Simulation summary

When polar orthorhombic (Pca21) HfO2 with In on 6.25% of the cation sites and compensating vacancies on 1.56% of the O sites (stress-free, one quasi-random Hf30In2O63 cell) is calculated with HSE06 on r²SCAN+rVV10 geometries (remark: not checked against measurements), the calculated band gap (counting any defect levels) is 5.07 eV.
We ran DFT-HSE06 on V_Si near the interface of SiO2 on the polar faces of 4H-SiC (5.8 Å into the 4H-SiC from interface 1, the Si face, (0001), of 4H-SiC against SiO2, at a site bonded to 4 C) (remark: one site in one model; a metastable level; this method missed its lab check) and found that its transition level above valence band of 4H-SiC (-1/-2) is 2.33 eV, its transition level below conduction band of 4H-SiC (-1/-2) is 0.81 eV, its transition level above valence band of amorphous SiO2 (-1/-2) is 4.42 eV and its transition level below conduction band of amorphous SiO2 (-1/-2) is 3.06 eV.
When a bilayer of WSSe (S-W-Se from the bottom) on MoSe2 midway between AbA BaB and AbA CbC stacking (sites lettered from the bottom, anions in capitals, strained to a common lattice) is calculated with optB86b-vdW (remark: not checked against measurements; sensitive to the choice of valence shells), the energy relative to AbA BaB stacking is 21.34 meV per unit cell and the interlayer spacing between the facing atomic planes is 3.246 Å.
When Mo3B2 (P4/mbm) is calculated with rev-vdW-DF2, the volume is 11.4 Å³ per atom.
We ran DD-PBE0 on an interstitial O2 molecule in amorphous In-Ga-Zn oxide (In:Ga:Zn = 2:1:3) (at a site beside a void where it rests at charge 0 as a triplet O2 molecule, with O bonded to Zn at 2.29 Å, and O bonded to In at 2.55 Å) (remark: a learned potential made the glass; not checked against measurements, and a related check on crystals missed; one site in one model; includes a lasting rearrangement of the glass) and found that its transition level below conduction band (0/-2) is 1.45 eV and its transition level below conduction band (-1/-2) is 1.44 eV.
We ran B2GP-PLYP-D3(BJ)//ωB97X-D3(BJ) on dissociative ionization of gaseous CHFClBr into CFClBr + H⁺ + 2 e⁻ by electron impact (remark: this method's mean absolute error is over its lab check's limit) and found that its thermochemical threshold energy at 0 K is 17.60 eV.
We ran DD-RSH-CAM on B in an interstitial position (B_i) in cristobalite-like GeSe2 (I-42d, No. 122) (remark: a lower state may be missing; this method missed its lab check) and found that its lowest stable charge is -1 e.
We ran HSE06 on r²SCAN geometries on an O atom (bonded to 4 In; to 3 In without the defect; 3.97 Å from the defect) at interstitial H (charge -1; as a hydroxyl; nearest metals In at 2.6 Å, In at 2.7 Å, In at 2.8 Å, In at 2.8 Å and In at 3.1 Å) in amorphous In2O3 (remark: such values missed their lab check; a learned potential made the glass; it may ionize in a larger cell; metals trap two of the electrons, and in HSE06 such forms are almost never as stable as charge +1; includes a lasting rearrangement of the glass) and found that its quadrupole coupling C_Q of ¹⁷O is 1.54 MHz.
When the reaction N-H* + butanal → N-(butanal·H)* on AlN(0001) with 0.75 ML NH2 + 0.25 ML NH3 on the surface Al atoms (1.00 nm² cell) is calculated with ωB97M-V//r²SCAN+rVV10 (remark: r2SCAN+rVV10 missed its lab check on barriers; a lower, reacted state exists; the polar slab has an unscreened field), the activation barrier (from the adsorbed state) is 0.90 eV.
We ran PBEsol on HSE06 geometries on the model's 4 N atoms bonded to two Si and one H in the amorphous Si2N2O in a stack of Si2N2O on (001) silicon (remark: atoms' shifts narrowly missed their lab check; one small model of the interface) and found that its mean initial-state N 1s binding-energy shift (relative to the mean line inside the amorphous Si2N2O) is -0.02 eV, its lowest initial-state N 1s binding-energy shift (relative to the mean line inside the amorphous Si2N2O) is -0.17 eV and its highest initial-state N 1s binding-energy shift (relative to the mean line inside the amorphous Si2N2O) is 0.26 eV.
We ran DD-PBE0 on r²SCAN geometries on an additional Sb atom in porous low-k organosilicate (SiCOH) containing two CH3 groups for every three Si (charge +2, Fermi level at mid-gap, mean over cells' lowest sites) (remark: not checked against measurements; the glass is a bond-switching model) and found that its solution energy (against a free Sb atom) is 1.93 eV.
We ran r²SCAN+rVV10 on N2H4 adsorbate on the clean (0001) surface of ruthenium (coverage 0.99 per nm², intact) and found that its net Bader charge on the adsorbate is 0.18 e and its work function change on adsorption is -1.40 eV.
When a Ga atom (neighbours O at 1.82, 1.83, 1.84 and 1.86 Å; nearest metal Zn at 2.91 Å; 2.6 Å from the defect) at interstitial H (charge 0; as H on metal; nearest metals Zn at 1.7 Å, In at 2.3 Å, Zn at 2.5 Å, Ga at 2.6 Å and Ga at 3.2 Å) in amorphous 1:3:6 indium-gallium-zinc oxide is calculated with LAK on r²SCAN geometries (remark: a learned potential made the glass; the structure isn't a minimum in HSE06; the isotropic part lacks core polarization; this form is never the stable one in HSE06), the isotropic ⁶⁹Ga hyperfine coupling is -23.1 MHz, the principal ⁶⁹Ga hyperfine value (smallest in size) is -22.4 MHz, the principal ⁶⁹Ga hyperfine value (middle in size) is -23.1 MHz and the principal ⁶⁹Ga hyperfine value (largest in size) is -23.8 MHz.
We ran DFT-PBEsol on S substituting for Si at the coincidence interface of C54 TiSi2(001) with Si-terminated 3C-SiC(111) (one solute atom per 0.59 nm², matched at 3:7 surface cells, rotated by 10.7°, SiC strained by 1.6% and 1%, with a the shortest axis and c the longest) (remark: the same calculation in r2SCAN missed its lab check; an idealized interface, with no sites tried inside the SiC) and found that its Rice-Wang change in the work of separation per solute atom (negative if embrittling) (solute on the TiSi2 fracture surface) is -0.91 eV.
We ran harmonic transition-state theory on RPBE//rev-vdW-DF2 on SiCl* dissociation to Cl* and Si* on the Mo(321) surface (remark: the saddle is mainly another motion than the bond's breaking) and found that its log10 of the forward rate constant in s⁻¹ (200 °C) is 11.8, its log10 of the forward rate constant in s⁻¹ (300 °C) is 11.8, its log10 of the forward rate constant in s⁻¹ (400 °C) is 11.9 and its log10 of the backward rate constant in s⁻¹ (300 °C, per site at unit coverages) is 1.3.
We ran DFT-r2SCAN on C on O's site next to a vacancy of O in beta-Ga2O3 (C2/m) (charge +2, on the O site with 4 Ga at 1.87 to 2.08 Å and the O site with 3 Ga at 1.84 to 1.94 Å) (remark: such values missed their lab check) and found that its initial-state O 1s binding-energy shift from the perfect crystal (one atom 1.8 Å from the defect's centre) is 2.77 eV, its initial-state O 1s binding-energy shift from the perfect crystal (one atom 2.5 Å from the defect's centre) is 0.81 eV, its initial-state O 1s binding-energy shift from the perfect crystal (one atom 2.7 Å from the defect's centre) is 0.29 eV, its initial-state O 1s binding-energy shift from the perfect crystal (one atom 2.9 Å from the defect's centre) is 1.02 eV, its initial-state O 1s binding-energy shift from the perfect crystal (one atom 3.4 Å from the defect's centre, the lower in value of 2 sorts there) is 0.54 eV and its initial-state O 1s binding-energy shift from the perfect crystal (one atom 3.4 Å from the defect's centre, the higher in value of 2 sorts there) is 0.79 eV.
We ran r²SCAN ΔSCF on r²SCAN+rVV10 geometries on a surface Ru atom (bonded to 6 Al and 4 Ru, and to Si of the adsorbate; level with the adsorbate-free surface's top heavy atom) beside intact adsorbed Si(OEt)4 on bare RuAl(110) surface (coverage 1.00 per nm²) (remark: its lab check passed, but had no case like this; its calibration, in a metal, may not carry over; at best metastable, as a reacted form is lower) and found that its core-level Ru 3d5/2 binding energy (from the Fermi level, calibrated to one measured line) is 278.72 eV.
When an O atom (bonded to 1 In, 1 Ga and 2 Zn; to 1 In, 1 Ga and 1 Zn without the defect; 3.52 Å from the defect) at interstitial H (charge +1; as a hydroxyl; nearest metals Ga at 2.3 Å, Ga at 2.5 Å, Zn at 2.7 Å, Ga at 3.3 Å and In at 3.3 Å) in amorphous 2:1:2 indium-gallium-zinc oxide is calculated with DFT-r2SCAN (remark: such values missed their lab check; a learned potential made the glass; includes a lasting rearrangement of the glass), the quadrupole coupling C_Q of ¹⁷O is -2.35 MHz and the field-gradient asymmetry η is 0.41.
We ran DFT-r2SCAN on H at an interstitial site in amorphous In-Ga-Zn oxide (In:Ga:Zn = 4:2:3 at. ratio) (charge -1, as a hydroxyl whose O is bonded to Ga at 1.95 Å, Zn at 2.02 Å, Zn at 2.25 Å, with the next O 1.86 Å from H) (remark: a learned potential made the glass; this method's wavenumbers just missed their lab check) and found that its harmonic O-H stretch wavenumber is 3472 cm-1, its O-H bond length is 0.979 Å and its Bader charge of H is 0.61 e.
When the gas-phase dissociative ionization e⁻ + MoCl2(OEt) → MoCl(OEt)⁺ + Cl + 2 e⁻ is calculated with ωB97M-V//ωB97X-D3(BJ) (remark: not checked against measurements), the thermochemical threshold energy at 0 K is 11.58 eV.
We ran PBEsol on HSE06 geometries on a vacancy of Hf in HfO2 (Pca21) (charge -3, spin 1/2, about C1 symmetry, nucleus: Hf with 7 O at 2.00 to 2.27 Å, 2.12 Å from the atom with the most spin) (remark: this charge is never the stable one; the electron may be partly the host's own; the isotropic part lacks core polarization) and found that its isotropic ¹⁷⁷Hf hyperfine coupling a is -19.0 MHz and its axial ¹⁷⁷Hf hyperfine coupling b (A∥ = a + 2b) is -0.62 MHz.
When adsorbed OH on the (111) surface of iridium (1.03 nm² cell) is calculated with rev-vdW-DF2 (remark: at best metastable in rev-vdW-DF2; lies above a mixture of thinner and denser layers in rev-vdW-DF2), the work function (3.9 per nm²) is 5.50 eV, the mean Bader charge per adsorbate (3.9 per nm²) is -0.40 e, the work function (9.7 per nm²) is 5.87 eV and the mean Bader charge per adsorbate (9.7 per nm²) is -0.39 e.
When one hafnium atom on an unsupported, defect-free monolayer of GaSe is calculated with rev-vdW-DF2 on r²SCAN+rVV10 geometries (remark: not checked against measurements; a trap on the path costs more to leave; the highest hop lies on one face, not in the crossing; assumes that the spin changes freely), the barrier to pass through the sheet from where it lands is 0.08 eV.
We ran DFT-PBEsol on O-site P (PO) in ZnO (neutral, 1 unpaired electron) and found that its distance from P to Zn (the 3 nearest Zn) is 2.22 Å and its distance from P to Zn (the 4th nearest Zn) is 2.25 Å.